Computed values

UBi$_{2}$O$_{6}$ (space group #164), (11$\bar{2}$0) face, 5.8 Å thick film / PBEsol / valence band maximum below the vacuum level: 5.22 eV
NiBiO$_{4}$ (space group #109), (110) face, 4.7 Å thick film / HSE06 (remark: doubtful: it includes the strain energy of another functional's geometry) / specific surface energy: 0.75 J m-2